Simulation summary

Formula  Symmetry  Case  Theory  Remark  Result
H atom transfer from adsorbed CH3C(CH2)NH to the Si-terminated NiSi2(111) surface, leaving CH3C(CH2)N*  -  -  harmonic transition-state theory on optB88-vdW//rev-vdW-DF2  the same calculation in rev-vdW-DF2 missed its lab check on barriers  log10 of the forward rate constant in s⁻¹ (200 °C) 1.1; log10 of the forward rate constant in s⁻¹ (300 °C) 3.2; log10 of the forward rate constant in s⁻¹ (400 °C) 4.6; log10 of the backward rate constant in s⁻¹ (300 °C, per site at unit coverages) 3.6
corundum (Al2O3)  -  nitrogen-on-oxygen substitution adjacent to interstitial hydrogen (N(O)–H(i)), charge -1, spin 1/2, about C1 symmetry, nucleus: O with 4 Al at 1.87 to 1.98 Å and 1 H at 2.04 Å, 2.04 Å from the atom with the most spin, mean of 2 alike  r²SCAN on HSE06 geometries  this charge is never the stable one  quadrupole coupling eQVzz/h of ¹⁷O 2.22 MHz; net spin on the atom (in its Voronoi cell) 0.051 electrons
Pt(001)/P4mm-KNbO3(001)/Pt(001) junction in short circuit  -  17 cation planes thick, ending in KO, fcc Pt strained to fit the film, abrupt single-domain model  RPBE on r²SCAN+rVV10 geometries  the same calculation in r2SCAN+rVV10 missed its lab check; a band edge may be pinned at the Fermi level; includes any change in the interface's bonding  change in the electron barrier on polarization switching (pointing away from the electrode minus toward it) 0.78 eV
amorphous InGaZnO4 with a low mass density of 4.75 g cm⁻³  -  O atom (bonded to 1 In, 1 Ga and 1 Zn; 2.62 Å from the defect) at an O vacancy (charge 0; the missing O was bonded to 1 In, 1 Ga and 1 Zn; nearest metals In at 1.5 Å, Zn at 1.7 Å, Ga at 2.7 Å, Zn at 2.9 Å and Zn at 3.5 Å)  LAK on r²SCAN geometries  such values missed their lab check; a learned potential made the glass; includes a lasting rearrangement of the glass  quadrupole coupling C_Q of ¹⁷O 4.68 MHz
Ti(CH3)Cl* → TiCl* + CH3* on N/Ti-terminated TiN(100)  -  -  harmonic transition-state theory on r²SCAN+rVV10//rev-vdW-DF2  the same calculation in rev-vdW-DF2 missed its lab check on barriers  log10 of the forward rate constant in s⁻¹ (200 °C) -4.3; log10 of the forward rate constant in s⁻¹ (300 °C) -1.2; log10 of the forward rate constant in s⁻¹ (400 °C) 1.0; log10 of the backward rate constant in s⁻¹ (300 °C, per site at unit coverages) 9.4
interstitially incorporated Ni in amorphous CaMgSi2O6  -  total charge +3, EF halfway between the band edges, sample mean over cells with the metal at each cell's lowest-energy site  DD-PBE0 on r²SCAN geometries  not checked against measurements; a learned potential made the glass; an electronic state is unsure  solution energy (against a free Ni atom) 0.09 eV
Mg at the Cu(111)/β-Si3N4(0001) coincidence interface  -  1 solute per 0.50 nm², 9:1 surface unit cell match, twist angle 0°, Si3N4 strain -0.3% and -0.3%  DFT (r2SCAN)  not checked against measurements; an idealized interface, with no sites tried inside the Si3N4; the conductor would break within itself first; the fracture surfaces are metastable  free-surface segregation energy from a substitutional site in bulk Cu (negative if bound) (solute on the Cu fracture surface) -0.84 eV
TaBr5/Cu(111), clean surface  -  non-dissociative adsorption, θ = 1.14 nm⁻²  r²SCAN+rVV10  this method missed its lab check  adsorption energy (negative if bound) -2.38 eV
the aqueous cleavage of the Si-N bond of Si(OH)3-N(SiH3)2 (a cluster model of silicon nitride) by water (helped by HF)  -  3 further explicit waters, etchant at 1 mol/L, associative path  ωB97M-V/SMD//B3LYP-D4  this method missed its lab check  electronic energy of the reactant complex relative to the separated reactants -41.8 kJ/mol; electronic energy of the first transition state relative to the separated reactants (Si-O forms) 4.6 kJ/mol; electronic energy of the intermediate relative to the separated reactants (adduct) -22.3 kJ/mol; electronic energy of the second transition state relative to the separated reactants (Si-N breaks and H transfer) -15.3 kJ/mol; electronic energy of the product complex relative to the separated reactants -62.3 kJ/mol
unsupported 2-cation-layer (100) slab cleaved from ferroelectric o-HfO2 (Pca21)  -  bulk P ∥ c, clean slab  r²SCAN+rVV10  not checked against measurements; the film left that phase as it relaxed, and what it became depends on the search  spacing between cation layers 1 and 2 (counted from the surface, mean of both faces) 2.709 Å
clean W(110)  -  MoCl5 adsorbed on a full inhibitor layer of thiophene (bound by thiophene → C4H4S*; 2.7 per nm²), less one molecule per cell,, 1.48 nm² supercell  optB88-vdW//r²SCAN+rVV10  not checked against measurements  molecular adsorption energy (negative if bound) -4.03 eV
amorphous SiOCN with 11% H (modelled as Si40O40N18C10H14)  -  one HF molecule, at one cell's bottleneck, in a ring of 12 Si, 1 C, 5 N and 6 O atoms, centred 2.33 Å from the nearest atom of the undisturbed glass, closest contact H to H 1.78 Å  PBE0-D3(BJ) on r²SCAN+rVV10 geometries  not checked against measurements; the glass is a bond-switching model; for the intact gas, which may also react with the glass; one of the path's saddles is unconfirmed, so the barrier may be too low  barrier to permeation (highest point of the easiest path through the glass, relative to the free gas) -0.12 eV; barrier to diffusion (highest point of the easiest path through the glass, relative to the lowest site) 0.66 eV
layered hexagonal (held flat) GaN with Gd on 8.33% of the cation sites  -  clamped to the wurtzite phase's (0001) plane at -3% biaxial strain, one quasi-random Ga44Gd4N48 cell  r²SCAN+rVV10  not checked against measurements  lattice constant a 3.138 Å; lattice constant c 6.041 Å
wurtzite GaN doped with 16.7% B on the cation sites  -  (0001)-oriented film at 0% epitaxial strain, biaxial, one Ga40B8N48 special quasirandom structure, uniform switching through the hexagonal layered (h-BN-type) phase  r²SCAN+rVV10  not checked against measurements  switching barrier 416.0 meV per formula unit; energy of the reversed state relative to the start, with the dopants left in place 4.1 meV per formula unit
6-cation-layer rutile (P42/mnm) SnO2(101) slab in vacuum  -  adsorbate: O as peroxide, atoms added per face per cell: 1, cell area: 27 Å²  r²SCAN+rVV10  not checked against measurements; rough  energy of a triplet state above the singlet 2.5 eV
β-Si3N4  P63/m  Al on Si's site next to interstitial O, charge 0, spin 1/2, about C1 symmetry, nucleus: O with 1 N at 1.44 Å and 1 Al at 1.99 Å, part of the defect and with the most spin  DD-PBE0 on HSE06 geometries  -  isotropic ¹⁷O hyperfine coupling a -42.1 MHz; axial ¹⁷O hyperfine coupling b (A∥ = a + 2b) -81.8 MHz; quadrupole coupling eQVzz/h of ¹⁷O 14.5 MHz; net spin on the atom (in its Voronoi cell) 0.469 electrons
otherwise H-covered 2×1 Si(001) under an in-plane strain of +1.5%  -  reaction Cl* + H* → HCl(g) (recombinative desorption) with one atom from each of two neighbouring top atoms that aren't dimerised (SiH-Cl and SiH-H), 2.44 nm² surface cell  r²SCAN+rVV10  not checked against measurements  reaction energy (to the separated products) 0.98 eV; reaction energy (to the adsorbed products, before desorption) 0.83 eV; desorption energy of the gaseous product 0.15 eV
rutile TiO2 with 1 Ge for Ti in 8 formula units  -  (001) film at -2% biaxial strain, space group C2/m, the ideal rutile cell's axes a ≤ b, single domain at 0 K and fixed strain  DFT-PBEsol  the same calculation in r2SCAN+rVV10 missed its lab check; undoped rutile TiO2 comes out much too soft  lowest principal static permittivity 116; middle principal static permittivity 119; highest principal static permittivity 162
gaseous Ta(CH2Ph)Cl4  -  name: (benzyl)tetrachlorotantalum  ωB97M-V//ωB97X-D3(BJ)  -  change in the cation's energy on relaxing from the neutral's geometry -0.66 eV; change in the anion's energy on relaxing from the neutral's geometry -0.25 eV
glassy In2O3  -  O atom (bonded to 4 In at 2.07 to 2.33 Å), quenched, defect-free, sample ID 1  HSE06 on r²SCAN geometries  such values missed their lab check; a learned potential made the glass  quadrupole coupling C_Q of ¹⁷O -2.20 MHz
LaRh2P2  P4/nmm, tetragonal  r2SCAN-relaxed structure  r²SCAN + Boltzmann transport with a constant mean free path  not checked against measurements  transverse orbital magnetoresistance Δρ/ρ (averaged over three axes, with field times mean free path at 100 T nm) 1.5 %; transverse orbital magnetoresistance Δρ/ρ (averaged over three axes, with field times mean free path at 1000 T nm) 41 %; longitudinal orbital magnetoresistance Δρ/ρ (averaged over three axes, with field times mean free path at 100 T nm) 0.86 %; longitudinal orbital magnetoresistance Δρ/ρ (averaged over three axes, with field times mean free path at 1000 T nm) 14 %
gaseous SiCl2(SMe)  -  name: dichloro(methanethiolato)silicon  ωB97X-D3(BJ)  -  shortest Si-Cl distance (center to ligand) 2.045 Å; longest Si-Cl distance (center to ligand) 2.059 Å; Si-S distance 2.106 Å; Cl-Si-Cl angle 109 degrees; smallest Cl-Si-S angle 106 degrees; largest Cl-Si-S angle 111 degrees
wurtzite ZnO  P63mc  Mg on Zn's site next to Na on Zn's site, charge -1, atom: Mg with 4 O at 1.91 to 1.97 Å, part of the defect  DFT (r2SCAN)  -  Bader charge of Mg (ground state) 1.66 e
isolated slab of 8 cation layers cleaved from bulk α-Ga2O3 (corundum, R-3c) along the (01-12) plane  -  1 adsorbed HF per face per 27 Å² surface unit cell, indices based on a 5.0 × 5.0 × 13.4 Å unit cell  r²SCAN+rVV10  not checked against measurements  spacing between cation layers 1 and 2 (counted from the surface, mean of both faces) 1.528 Å; spacing between cation layers 2 and 3 (counted from the surface, mean of both faces) 2.117 Å; spacing between cation layers 3 and 4 (counted from the surface, mean of both faces) 1.526 Å; spacing between cation layers 4 and 5 (counted from the surface, mean of both faces) 2.099 Å